1. hydroxylated m-ZrO₂(001), OH_br density = 7.5 nm⁻² (br = bridging), reaction O-H* + Zr(NEtMe)4 → O-Zr(NEtMe)3* + HNEtMe (first ligand exchange), 1.07 nm² cell: r2SCAN+rVV10 r(Zr-O), bond formed, in the product geometry 1.96 Å